Computed values

triclinic C$_{14}$H$_{11}$ClN$_{2}$O in P$\bar{1}$ | r2SCAN+rVV10 | bulk over shear modulus 2.05 | longitudinal sound speed 3.85 km/s | transverse sound speed 2.09 km/s | mean sound speed 2.33 km/s | Debye temperature 325 K | minimum lattice thermal conductivity 0.98 W/(m K)
hexagonal MgZr$_{6}$Te$_{2}$ in P$\bar{6}$2m | r²SCAN (remark: metallic, and in good metals electrons carry most of the heat) | bulk over shear modulus 2.34 | longitudinal sound speed 4.92 km/s | transverse sound speed 2.57 km/s | mean sound speed 2.87 km/s | Debye temperature 302 K | minimum lattice thermal conductivity 0.70 W/(m K)